Calculated properties

rVV10 predicts that C20Br14N4 [P-1] (at 3 GPa) (remark: doubtful) has a hole effective mass mh* harmonically averaged over directions of 1.794 mₑ.

PBEsol predicts that Pb2FeAsO6 [Fm-3m] (remark: not the ground state; doubtful) has a hole effective mass mh* harmonically averaged over directions of 0.665 mₑ.

vdW-DF2 predicts that InB2N3 [No. 176] (pressure: 3 GPa) has a hole effective mass mh* harmonically averaged over directions of 1.852 mₑ.

PBEsol gives potassium hexafluorophosphate [No. 148] (shear strain of +3.6% between the [0001] and [11-20] directions) a hole effective mass mh* harmonically averaged over directions of 4.803 mₑ, a ΔE vs. the undeformed cell of 0.398 meV/atom and a τ_shear of 0.257 GPa.

GLLB-SC gives K2CdSnI6 [R3] (+1% biaxial strain in the (0001) plane) a hole effective mass mh* harmonically averaged over directions of 0.813 mₑ.

HLE17 predicts that fergusonite lutetium niobate has a hole effective mass mh* harmonically averaged over directions of 2.168 mₑ.

AM05 gives B5AlN4P2 [No. 146] (biaxially strained by -1% in the (0001) plane) a hole effective mass mh* harmonically averaged over directions of 0.808 mₑ.

PBEsol gives Au2ScInS4 [No. 17] (remark: doubtful: it relaxed to a cell whose proportions differ from the given one's by over 8%) a hole effective mass mh* harmonically averaged over directions of 0.930 mₑ.

r²SCAN+D3(BJ) predicts that Sc2BiSbTe6 [No. 8] has a hole effective mass mh* harmonically averaged over directions of 0.535 mₑ.

LAK predicts that YSc2Ga2N5 [No. 160] (with the lattice vectors of YSc2In2N5) has a hole effective mass mh* harmonically averaged over directions of 0.674 mₑ.

r²SCAN+rVV10 predicts that Mo3Se2S2Te2 [No. 8] (pressure: 4.5 GPa) has a hole effective mass mh* harmonically averaged over directions of 0.809 mₑ.

r²SCAN+D3(BJ) predicts that orthorhombic barium indate (-1% uniaxial deformation along [010]) (remark: doubtful) has a hole effective mass mh* harmonically averaged over directions of 0.704 mₑ.